* Sn2Cd2AgCu3Se8 [C2]: HSE06 (remark: doubtful: it includes the strain energy of another functional's geometry) energy of mixing from Cu2CdSnSe4 and Ag2CdSnSe4 in the I-42m structure 3.628 meV/atom